DFT results

Task: estimate the r²SCAN+rVV10 result for B4O5S in P1.
Answer: net spin moment 0.0 μB per atom

Q: What does r²SCAN+U+rVV10 give for Ag1 F2 Mn1 O4 Sb1 in P2_1/c, No. 14?
A: The crystallographic density Dx is 5.91 g/cc and the E_compound − E_competing phases is 30 meV/atom.

Task: estimate the r2SCAN result for B3 Zr7 in P-3m1, No. 164.
Answer: crystallographic density Dx 6.36 g/cc, E_compound − E_competing phases 26 meV/atom, cohesive energy (E_coh) 6.29 eV/atom and density of states at the Fermi level 0.60 per eV per atom

Task: estimate the HSE06 result for Ba1 Mn3 S4 in P2/c, No. 13.
Answer: calculated energy band gap 2.7 eV

Q: What does r²SCAN+U+rVV10 give for Fe1 O5 Pd1 Sb1 in P2_1/c, No. 14?
A: The largest site-resolved magnetic moment is 3.87 μB, the spontaneous magnetization is 0.00 T and the E(lowest non-FM order) − E(FM) is -53.9 meV per magnetic atom.

Task: estimate the r²SCAN+rVV10 result for Au2 Mn2 Te1 in C2/m, No. 12.
Answer: net spin moment 0.0 μB per atom

Task: estimate the r2SCAN result for W2Mo2Mn in Cmme (remark: the magnetic order is undecided).
Answer: largest site-resolved magnetic moment 3.69 μB, spontaneous magnetization 0.00 T, magnitude of the spin polarisation of the Fermi-level density of states 0.00 % and E(lowest non-FM order) − E(FM) -137 meV per magnetic atom

Task: estimate the r²SCAN+U result for Cu11 O28 W1 Y12 in P1, No. 1 (remark: the magnetic order is undecided).
Answer: largest site-resolved magnetic moment 0.67 μB, spontaneous magnetization 0.02 T and E(lowest non-FM order) − E(FM) -30 meV per magnetic atom

Task: estimate the r2SCAN result for La2Cr2B3 in P-1.
Answer: largest site-resolved magnetic moment 1.47 μB, spontaneous magnetization 0.02 T, magnitude of the spin polarisation of the Fermi-level density of states 4 % and E(lowest non-FM order) − E(FM) -28 meV per magnetic atom

Task: estimate the r2SCAN result for K3 Li1 Mg1 Te9 Ti4 in P3m1, No. 156.
Answer: net spin moment 0.0 μB per atom

Task: estimate the r²SCAN+rVV10 result for the (110) surface of LiInI4 in P21/c.
Answer: surface energy γ 0.1 J/m²

Q: What does r²SCAN+rVV10 give for Au1 P1 Ti1 in P3m1, No. 156?
A: The volume per atom is 18 Å^3/atom.

Task: estimate the r²SCAN+rVV10 result for Ni3 Te5 Ti1 in Pm, No. 6.
Answer: volume per atom 22 Å^3/atom

Q: What does r²SCAN+rVV10 give for FLiBe in Fd-3m, No. 227?
A: The crystallographic density Dx is 2.89 g/cc, the E_compound − E_competing phases is 0 meV/atom and the cohesive energy (E_coh) is 4.88 eV/atom.

Task: estimate the r2SCAN result for the (110) face of ordered AlSb0.5As0.5 in I-42d, No. 122.
Answer: surface energy γ 0.7 J/m²

Task: estimate the a learned potential, on a structure that the potential relaxed and DFT didn't result for Cr1 Hf2 N2 in I4/mmm, No. 139.
Answer: MLIP-relaxed volume (no DFT relaxation) 12.27 Å^3/atom, MLFF formation energy E_form of the MLFF-optimised structure without DFT re-optimisation -1.396 eV/atom and ΔE_MLIP vs. competing phases (MLIP-relaxed, not DFT-relaxed) 128 meV/atom

Task: estimate the r²SCAN+U result for potassium ferrite in C2/c, No. 15.
Answer: net spin moment 0.0 μB per atom

Q: What does HSE06 give for strontium orthogermanate in P2_1/c, No. 14?
A: The calculated energy band gap is 5.5 eV.

Q: What does r2SCAN give for Al1 Ga1 La1 in P6/mmm, No. 191?
A: The crystallographic density Dx is 5.27 g/cc, the E_compound − E_competing phases is 34 meV/atom, the cohesive energy (E_coh) is 4.12 eV/atom and the density of states at the Fermi level is 0.49 per eV per atom.

Q: What does r2SCAN give for the (112) face of Be2 P2 Zn1 in P-4m2, No. 115?
A: The surface energy γ is 0.7 J/m².

Q: What does r2SCAN give for La1 Sc3 Si3 in P6_3/mmc, No. 194?
A: The net spin moment is 0.0 μB per atom.

Task: estimate the r2SCAN result for F6 Hg1 S1 Si1 in P-1, No. 2.
Answer: crystallographic density Dx 5.04 g/cc and cohesive energy (E_coh) 3.84 eV/atom

Q: What does r2SCAN give for the (11-24) face of hexagonal MnNiGa in P6_3/mmc, No. 194?
A: The work function is 4.4 eV.

Q: What does r2SCAN give for RuAl2Ge in Cmcm (no spin)?
A: The crystallographic density Dx is 6.13 g/cc, the cohesive energy (E_coh) is 4.71 eV/atom and the density of states at the Fermi level is 0.248 per eV per atom.

Task: estimate the r²SCAN+U result for DyCrO3 in R3c.
Answer: E_form -3.2 eV/atom

Task: estimate the r2SCAN result for Ag3 O3 Sc1 in P-1, No. 2.
Answer: crystallographic density Dx 7.01 g/cc and cohesive energy (E_coh) 4.44 eV/atom

Q: What does r2SCAN give for Co9 Nb1 Ta2 in R-3m, No. 166?
A: The E_form is -0.1 eV/atom.

Q: What does r2SCAN give for SrTcO3 in C2/c?
A: The crystallographic density Dx is 6.12 g/cc, the E_compound − E_competing phases is 27 meV/atom and the cohesive energy (E_coh) is 5.72 eV/atom.

Q: What does r2SCAN give for Mn1 Ta3 Ti4 in Im-3m, No. 229?
A: The shear modulus is 44 GPa and the elastic modulus is 120 GPa.

Task: estimate the r2SCAN result for As1 Be2 Ge1 La2 in P6_3mc, No. 186.
Answer: bulk modulus B 85 GPa

Q: What does the RPA on formation and cohesion (on r²SCAN's orbitals) give for ordered Ba0.5Sr0.5In2 in P-6m2, No. 187 (remark: from fcc In)?
A: The ΔEf^RPA is -0.53 eV/atom.

Task: estimate the r2SCAN result for O5 W1 Zn3 in Pmc2_1, No. 26.
Answer: E_form -1.8 eV/atom